r²SCAN+rVV10 run on Cu₃ZnTe₄ (copper zinc telluride) in I-42m, #121 finished: ΔHf = -0.14 eV atom⁻¹
r²SCAN+rVV10 run on CoHf₂Se₆ (cobalt hafnium selenide) in P-3m1, #164 finished: ΔHf = -1.11 eV atom⁻¹
DFT-r2SCAN run on Rh₃Te₈ (rhodium telluride) in P2/m, #10 finished: ΔHf = -0.38 eV atom⁻¹
r²SCAN+U run on NiScRhO₅ (nickel scandium rhodium oxide) in P2₁/c, #14 finished: ΔHf = -1.88 eV atom⁻¹
r²SCAN+rVV10 run on ordered ZnSb₀.₅As₁.₅ in P2₁/c, #14, without spin polarization finished: ΔHf = -0.17 eV atom⁻¹
DFT-r2SCAN run on PdCu₄ intermetallic in P4₂/m, #84 finished: ΔHf = -0.07 eV atom⁻¹
r²SCAN+U run on MnBO₃ in C2/c, #15 finished: ΔHf = -2.34 eV atom⁻¹
DFT-r2SCAN run on Zn₃ZrO₅ (zinc zirconium oxide) in Cmcm, #63 finished: ΔHf = -2.19 eV atom⁻¹
DFT-r2SCAN run on Zr₅Al₃C₂ (zirconium aluminum carbide) in P2₁/m, #11 finished: ΔHf = -0.71 eV atom⁻¹
r²SCAN+U run on Ca7Cu17O24 in Pmm2 finished: ΔHf = -1.51 eV atom⁻¹
DFT-r2SCAN run on Al₃NbO₆ (aluminum niobium oxide) in Cm, #8, without spin polarization finished: ΔHf = -3.01 eV atom⁻¹
DFT-r2SCAN run on Mn22CuB6 in Fm-3m finished: ΔHf = -0.16 eV atom⁻¹
DFT-r2SCAN run on Sr₂TiReO₆ (strontium titanium rhenium oxide) in Fm-3m, #225 finished: ΔHf = -2.90 eV atom⁻¹
DFT-r2SCAN run on MnAuSi₂ (manganese gold silicide) in P1, #1 finished: ΔHf = -0.12 eV atom⁻¹
DFT-r2SCAN run on Zn₃Sc₂N₄ (zinc scandium nitride) in P-3m1, #164 finished: ΔHf = -0.97 eV atom⁻¹
r²SCAN+rVV10 run on InSnBSe5 in P-1 finished: ΔHf = -0.40 eV atom⁻¹